Simulation summary

r²SCAN predicts that the (110) surface of RbScO2 (space group Pna21) has an ionization potential of 3.77 eV.
r2SCAN+rVV10 predicts that the (001) AcNbO4 surface (space group I41/a, #88) has an ionization potential of 6.87 eV.
r2SCAN+rVV10 predicts that the (0001) surface of MoTeSe (space group P-3m1) has an ionization potential of 5.71 eV.
r2SCAN+rVV10 predicts that the (010) ZnTiN2 surface (space group Pm, #6) has an ionization potential of 5.43 eV.
r2SCAN+rVV10 gives the (100) W2MoCl6 surface (space group Cmce, #64) an ionization potential of 7.04 eV.
r²SCAN gives the (100) SrPdF4 surface (space group I4/mcm, #140) an ionization potential of 6.59 eV.
r2SCAN+rVV10 predicts that the (0001) surface of K2TeO3 (space group P-3) has an ionization potential of 4.23 eV.
r²SCAN gives the (201) face of Cd2InO2(BO3) (space group Pbam, #55) an ionization potential of 5.96 eV.
r²SCAN gives the (010) LiCu3MgSi2S7 surface (space group Cc, #9) an ionization potential of 4.32 eV.
r2SCAN+rVV10 predicts that the (110) surface of K2PdTe2 (space group Immm) has an ionization potential of 3.77 eV.
r2SCAN+U predicts that the (101) surface of Ni8Cr2O11 (space group P-1) has an ionization potential of 5.13 eV.
r2SCAN+U+rVV10 gives the (0001) surface of CsCu5O3 (space group P-3m1) an ionization potential of 2.28 eV.
r²SCAN predicts that the (100) Sr4W3S7 surface (space group Fm-3m, #225) has an ionization potential of 3.41 eV.
r²SCAN gives the (101) Rb2PdH4 surface (space group P42/mnm, #136) an ionization potential of 4.23 eV.
r2SCAN+rVV10 predicts that the (120) surface of MgCdS2 (space group Pna21) has an ionization potential of 6.47 eV.
r2SCAN+rVV10 predicts that the (112) Cs8PdI6 surface (space group I4/mmm, #139) has an ionization potential of 2.82 eV.
r2SCAN+rVV10 predicts that the (0001) AlGeSe surface (space group R-3m, #166) has an ionization potential of 4.55 eV.
r2SCAN+rVV10 predicts that the (103) HgZn4BeTe6 surface (space group P-421m, #113) has an ionization potential of 5.39 eV.
r2SCAN+rVV10 predicts that the (032) InAl2Sb3 surface (space group C222, #21) has an ionization potential of 4.98 eV.
r2SCAN+rVV10 predicts that the (110) surface of zinc-blende InSb (space group F-43m) has an ionization potential of 4.73 eV. In experiments on the (110) surface of InSb (F-43m), the ionisation energy is 4.84 eV (single crystal, (110) face, 1x1 surface).
r²SCAN gives the (010) La2AlN3 surface (space group C2/c, #15) an ionization potential of 2.35 eV.
r²SCAN gives the (210) surface of RbAcSiO4 (space group Pnma) an ionization potential of 5.64 eV.
r2SCAN+rVV10 predicts that the (-212) surface of Y6Mg3O2N2Se6F2 (space group P-1) has an ionization potential of 4.95 eV.
r²SCAN gives the (100) BaPbSe2 surface (space group Fd-3m, #227) an ionization potential of 4.44 eV.
r2SCAN+rVV10 gives the (001) CsPa3O2N4 surface (space group P4/mmm, #123) an ionization potential of 2.75 eV.
r²SCAN gives the (112) surface of CaCuO2 (space group P4/mmm) an ionization potential of 4.76 eV.
r²SCAN gives the (01-12) α-AlF3 surface an ionization potential of 10.03 eV.
r²SCAN predicts that the (100) Sc2GeO5 surface (space group C2/c, #15) has an ionization potential of 6.79 eV.
r2SCAN+rVV10 gives the (01-12) surface of YGaF6 (space group R-3) an ionization potential of 9.05 eV.
r2SCAN+rVV10 predicts that the (001) surface of NaAlO2 (space group Pnma) has an ionization potential of 4.52 eV.
r2SCAN+rVV10 predicts that the (100) KBiSe2 surface (space group Fd-3m, #227) has an ionization potential of 4.74 eV.
r2SCAN+rVV10 gives the (0001) BiSI surface (space group P-3m1, #164) an ionization potential of 6.07 eV. As measured, BiSI (Pnma) has an ionisation energy of 6.1 eV (approximate, BiOI contamination on sample surface).